Calculated properties

Crystal, Space group, System, Method, Remark, Result
the gas-phase oxidative addition Rh(CH2CHCH2)(CO)2 + SiH4 → RhH(CH2CHCH2)(SiH3)(CO)2, -, -, ωB97X-D3(BJ), -, Hirshfeld charge on the Rh in the product 0.23 e
reaction Ru(C6H6)(chd)* + O* → Ru(cyclo[CH2CHCHCHCHCH])(C6H6)* + OH* on Ru(10-15) precovered with 5.9 O per nm², -, "1.69 nm² cell, chd: 1,3-cyclohexadiene", rev-vdW-DF2, "the barrier may be far too high, as the path may not begin at the reactant's lowest pose; the layer rearranges into a higher form than its reference, and a lower one may exist; the search may have missed a lower arrangement of the layer", C-H distance in the transition state (breaking bond) 1.40 Å; H-O distance in the transition state (forming bond) 1.21 Å; magnitude of the transition state's imaginary frequency (rigid slab) 1213 cm-1; net Bader charge on the adsorbate in the transition state -0.72 e; zero-point correction to the forward barrier -0.16 eV
hexagonal lanthanum oxide, -, "pair made of silicon substituting for lanthanum and the hydrogen interstitial, charge +1, spin 1/2, about C1 symmetry, nucleus: La with 7 O at 2.33 to 2.80 Å and 1 H at 2.79 Å, with the most spin", HSE, "hardly checked against measurements for such a metal; this charge is never the stable one; probably depends on the cell's size; the orbital term is left out, and may be large; the isotropic part lacks core polarization", isotropic ¹³⁹La hyperfine coupling a 62.6 MHz; axial ¹³⁹La hyperfine coupling b (A∥ = a + 2b) 12.5 MHz
gaseous BMe2(NC4H8), -, name: dimethyl(pyrrolidino)borane, PBE0-D3(BJ)//ωB97X-D3(BJ), not checked against measurements, adiabatic ionization energy 7.98 eV
"Al at the Sn site of monolayer SnSe in its puckered, phosphorene-type phase (free-standing)", -, -, HSE, such values missed their lab check, transition level above valence band (+1/0) 1.06 eV; transition level below conduction band (+1/0) 0.54 eV; transition level relative to the vacuum level (+1/0) -3.71 eV
diamond cubic silicon, -, "pair made of a substitutional platinum impurity and a substitutional antimony impurity, net spin 0 μB at charge +1 and 1 μB at charge 0", HISS, such values missed their lab check, emission width at 0 K (electron capture at charge +1) 0.12 eV; emission width at 0 K (hole capture at charge 0) 0.13 eV
beta-gallium oxide, -, "pair made of sulfur substituting for oxygen and an oxygen vacancy, on the O site with 3 Ga neighbours at a mean 1.91 Å and the O site with 3 Ga neighbours at a mean 1.91 Å, net spin 0 μB at charge +2 and 1 μB at charge +1, in a metastable form at charge +2", DD-r2SCAN, "one charge is never the lowest (negative U); one vibration describes it poorly; from an extrapolated curve; such barriers missed their lab check, and real ones can be far lower", classical capture barrier from the configuration-coordinate curves (electron capture at charge +2) 0.02 eV; Marcus capture barrier (electron capture at charge +2) 0.00 eV
4H-silicon carbide, -, "pair made of nitrogen substituting for carbon and a silicon vacancy, on the hexagonal site of C and the quasi-cubic site of Si, net spin 2 μB at charge -1 and 1 μB at charge -2", HSE, such values missed their lab check, "relaxation energy (charge -1, from the geometry of charge -2) 0.33 eV; Huang Rhys factor (charge -1, from the geometry of charge -2) 4.6; effective phonon energy (charge -1, along the -1/-2 configuration coordinate) 62 meV; relaxation energy (charge -2, from the geometry of charge -1) 0.32 eV; Huang Rhys factor (charge -2, from the geometry of charge -1) 4.2; effective phonon energy (charge -2, along the -1/-2 configuration coordinate) 67 meV"
a-In-Zn-O (cation ratio In:Zn = 1:5), -, "Zn atom (with a share of the trapped electrons; neighbours O at 1.90 and 2.11 Å; H at 1.60 Å; nearest metal Zn at 2.88 Å; 1.6 Å from the defect) at an O vacancy with one H 2.3 Å away (charge -1; as H on metal; the missing O was bonded to 1 In and 4 Zn; the metals nearest to the vacant site are Zn at 1.5 Å, Zn at 1.7 Å, Zn at 2.0 Å, Zn at 2.4 Å and In at 2.4 Å)", r²SCAN, "a learned potential made the glass; it may ionize in a larger cell; metals trap two of the electrons, and in HSE06 such forms are almost never as stable as charge +1", gain of s electrons in the atom's sphere (relative to the same atom without the defect) 0.05
"MgZnO2 (Pmc21) with Nb replacing 6.25% of the Zn atoms, i.e. 1.3×10²¹ Nb atoms per cm³", -, "ordered alloy, periodic array of neutral dopants, at the undoped r2SCAN lattice, no spin-orbit coupling", TASK on r2SCAN geometries, not checked against measurements; one dopant per cell can't show mixed charge states, number of free electrons per dopant 1
aqueous [Pb(C3H3O4)(H2O)3]⁺, -, "roughly square pyramidal, singlet, ligand bound by 2 carboxyl O, protonated at carboxyl O; ligand, in any protonation state: malonate", ωB97M-V/SMD//B3LYP-D4 with no outer waters, -, lowest Wiberg bond order from Pb to the ligand's carboxyl O 0.18; highest Wiberg bond order from Pb to the ligand's carboxyl O 0.30; lowest Wiberg bond order from Pb to water 0.21; highest Wiberg bond order from Pb to water 0.23
first transition state in the aqueous cleavage of the Sn-O bond of Sn(CH3)2(OH)-OSn(OH)2CH3 (a cluster model of a tin-oxo resist) by F⁻, -, "3 further explicit waters, etchant at 1 mol/L, a path on which the metal first binds the new group; at this point: Sn-F forms and Sn-O breaks", B3LYP-D4/C-PCM, -, Sn-O distance (bond to the leaving group) 2.068 Å; magnitude of the imaginary frequency 59 cm-1; Sn-F distance (forming bond) 3.035 Å; angle between the forming bond and the bond to the leaving group 56 degrees
silicon carbodiimide nitride, Aea2, platinum interstitial, DD-RSH-CAM, -, "distance from the Pt atom to its nearest neighbour, N (charge +3) 2.06 Å; distance from the Pt atom to its nearest neighbour, N (charge +2) 2.06 Å; distance from the Pt atom to its nearest neighbour, N (charge +1) 2.14 Å; distance from the Pt atom to its nearest neighbour, C (charge 0) 2.02 Å; distance from the Pt atom to its nearest neighbour, C (charge -1) 1.93 Å; distance from the Pt atom to its nearest neighbour, C (charge -2) 2.00 Å"
interstitial H near the interface of amorphous Al2O3 on amorphous SiO2, -, "3.6 Å into the amorphous SiO2 from interface 1, bonded to 1 O at charge +1, bonded to 1 Si at charge -1", HSE, one site in one model; a metastable level; its depth differs with its charge; this method missed its lab check, transition level above valence band of amorphous SiO2 (0/-1) 2.83 eV; transition level below conduction band of amorphous SiO2 (0/-1) 4.64 eV
C vacancy near the interface of SiO2 on the (1-100) face of 4H-SiC, -, "2.1 Å into the 4H-SiC from interface 2, at a site bonded to 4 Si", TASK, one site in one model; the defect moves or rebonds away from this site; the same calculation in HSE06 missed its lab check, transition level above valence band of 4H-SiC (+2/+1) 1.37 eV; transition level above valence band of 4H-SiC (+1/0) 1.90 eV
polar orthorhombic (Pca21) ZrO2 with Y on 3.12% of the cation sites and Cl on 1.56% of the anion sites, -, "stress-free, one quasi-random Zr31YO63Cl cell", HSE, not checked against measurements, mean optical permittivity 4.68
gaseous Rh(NH2)(OAc)2, -, name: bis(acetato)(amido)rhodium, binary-encounter-Bethe (BEB) theory on G0W0 levels//ωB97X-D3(BJ), not checked against measurements, "electron-impact ionization rate coefficient (Maxwellian electrons, kT = 2 eV) 6.3e-16 m³/s; electron-impact ionization rate coefficient (Maxwellian electrons, kT = 3 eV) 4.9e-15 m³/s; electron-impact ionization rate coefficient (Maxwellian electrons, kT = 5 eV) 3.1e-14 m³/s; electron-impact ionization rate coefficient (Maxwellian electrons, kT = 10 eV) 1.6e-13 m³/s"
In2O3 (Ia-3) with I on 4.17% of the O sites (1.9×10²¹ cm⁻³), -, "periodic array of neutral dopants, at the undoped r2SCAN lattice, no spin-orbit coupling", LAK on r2SCAN geometries, not checked against measurements, shift on doping of the lowest level into which the valence band edge splits -0.187 eV; spectral weight of the lowest level into which the valence band edge splits 14 %; shift on doping of the second-lowest level into which the valence band edge splits -0.097 eV; spectral weight of the second-lowest level into which the valence band edge splits 9 %; shift on doping of the third-lowest level into which the valence band edge splits -0.029 eV; spectral weight of the third-lowest level into which the valence band edge splits 49 %
amorphous In-Ga-Zn oxide (In:Ga:Zn = 5:1:3), -, "Zn atom (bonded to 5 O; 3.66 Å from the defect) at an O vacancy holding one H (charge +1; as H on metal; the missing O was bonded to 1 In, 1 Ga and 1 Zn; nearest metals Ga at 1.7 Å, Zn at 1.8 Å, In at 2.3 Å, Zn at 3.4 Å and In at 3.5 Å)", HSE06 on r2SCAN geometries, such values missed their lab check; a learned potential made the glass, quadrupole coupling C_Q of ⁶⁷Zn 20.8 MHz
gaseous W(CO)3(PH3), -, name: tricarbonyl(phosphine)tungsten, binary-encounter-Bethe (BEB) theory on G0W0 levels//ωB97X-D3(BJ), not checked against measurements, peak total electron-impact ionization cross section 21.6 Å²; electron energy at the peak of the ionization cross section 74 eV
one Sc atom filling a monovacancy 1.4 Å beneath the Mo(100) surface, -, -, RPBE on rescaled rev-vdW-DF2 geometries, the same calculation in rev-vdW-DF2 missed its lab check on pure metals, "substitution energy (Sc taken from solid Sc, Mo returned to solid Mo) 0.33 eV; segregation energy (from the like site 4.6 Å deep, negative if this site is favored) -0.15 eV"
niobium diboride, P6/mmm, interstitial indium (In_i) diffusion, r²SCAN, -, magnetic moment of In (at the transition state) 0 μB; relaxation volume (at the transition state) 31.7 Å³; shortest In-B distance (at the transition state) 2.17 Å; shortest In-Nb distance (at the transition state) 2.55 Å
SiH4* on Ni/Si-terminated NiSi(111) with 1.9 EtCp/nm², -, 1.54 nm² cell, rev-vdW-DF2, an adsorbed state may be short-lived, net Bader charge on the adsorbate -0.02 e; work function change on adsorption 0.04 eV; highest harmonic wavenumber of the adsorbate 2178 cm-1
amorphous In-Ga-Zn-O (In:Ga:Zn = 2:3:1), -, "O atom (neighbours Ga at 1.80 Å (which has 4 O), In at 2.14 Å (6 O), In at 2.14 Å (6 O)), defect-free, quenched sample 6, 1 eV broadening, energy scale calibrated to ZnO's measured peak", r2SCAN with half a core hole, such values missed their lab check; a learned potential made the glass, onset of the O K-edge absorption (where the cross-section reaches 0.25 Mb) 532.34 eV; centroid of the O K-edge absorption (over 528 to 548 eV) 538.63 eV; peak energy of the O K-edge absorption (1st of 2 peaks) 534.4 eV; peak energy of the O K-edge absorption (2nd of 2 peaks) 537.6 eV
α-cristobalite SiO2(101) with a single-silanol density of 4.9 nm⁻², -, "band of the C-C stretch of CH bonded to two C and Hf (the higher in wavenumber of 2 such; 2 modes per cell) at the reacting site before the step O-Hf(C5H5)(NMe2)(OH)* + H2O → O-Hf(C5H5)(OH)2* + HNMe2 (earlier: HfCp(NMe2)3 binds at O-H and loses NMe2 as HNMe2, then H2O replaces the grafted group's NMe2 with OH, releasing HNMe2), 1.6 nm² cell", rev-vdW-DF2, such values missed their lab check in r2SCAN+rVV10, harmonic wavenumber (intensity-weighted mean) 1358 cm-1
polar orthorhombic (Pca21) Hf0.5Zr0.5O2 with Sc on 12.5% of the cation sites and compensating vacancies on 3.12% of the O sites, -, "clamped to the polar phase's (001) plane at +2% biaxial strain, in its own lowest orientation, one quasi-random Hf14Zr14Sc4O62 cell", r²SCAN, not checked against measurements, shortest edge of the pseudocubic cell 5.003 Å; middle edge of the pseudocubic cell 5.155 Å; longest edge of the pseudocubic cell 5.339 Å
Sb substituting for Si at the coincidence interface of C54 TiSi2(001) with two sheets of graphene, -, "one solute atom per 0.59 nm², matched at 1:4 surface cells, rotated by 0.1°, graphene strained by -2.8% and -3.4%, with a the shortest axis and c the longest", RPBE+D4, "the same calculation in r2SCAN missed its lab check; an idealized interface, with no sites tried inside the graphene; the fracture surfaces are metastable", Rice-Wang change in the work of separation per solute atom (negative if embrittling) (solute on the TiSi2 fracture surface) 0.12 eV
amorphous Ga-Zn oxide (Ga:Zn = 5:1), -, "O atom (bonded to 2 Ga and 1 Zn; 2.93 Å from the defect) (the higher in coupling of 2 such) at an O vacancy with one H 2.4 Å away (charge -1; as H on metal; the missing O was bonded to 3 Ga; the metals nearest to the vacant site are Ga at 1.5 Å, Ga at 1.7 Å, Ga at 2.1 Å, Ga at 3.1 Å and Zn at 3.4 Å)", r²SCAN, such values missed their lab check; a learned potential made the glass; metals trap two of the electrons, quadrupole coupling C_Q of ¹⁷O 6.10 MHz; field-gradient asymmetry η 0.45
O interstitial near the o-HfO2(100)/a-SiO2 interface, -, "4.8 Å into the amorphous SiO2 from interface 1, bonded to 2 Si at charge 0, bonded to 2 Si at charge -2", HSE, one site in one model; the defect moves or rebonds away from this site; its depth differs with its charge; this method missed its lab check, transition level above valence band of orthorhombic HfO2 (0/-2) 2.87 eV; transition level below conduction band of orthorhombic HfO2 (0/-2) 3.16 eV; transition level above valence band of amorphous SiO2 (0/-2) 3.39 eV; transition level below conduction band of amorphous SiO2 (0/-2) 4.08 eV
bare wurtzite ZnO(10-10), -, "ordered monolayer of the carboxylic acid C12H25NO2 (R-COOH → RCOO* + H*, R = 11-aminoundecyl, H* on a surface anion), 2.98 molecules per nm², 1 per cell", rev-vdW-DF2, -, number of gauche bonds in the tails 0 per cell; mean number of bonds to the surface 2 per molecule; mean bond length from the molecule's O to the surface's Zn 2.02 Å
aluminum, Fm-3m, Rh solute, PBEsol on r2SCAN geometries, the same calculation in r2SCAN missed its lab check on differences between solutes, "equilibrium activation energy of diffusion by vacancies, from its most stable site 2.13 eV"
Ni2Al3, P-3m1, "bismuth diffusion by exchange with a vacancy, on Al's site, paired with a vacancy of Al", r²SCAN, -, Bader charge of Bi (at the transition state) -0.27 e; magnetic moment of Bi (at the transition state) 0 μB; relaxation volume (at the transition state) 8.2 Å³; shortest Bi-Ni distance (at the transition state) 2.49 Å; shortest Bi-Al distance (at the transition state) 2.86 Å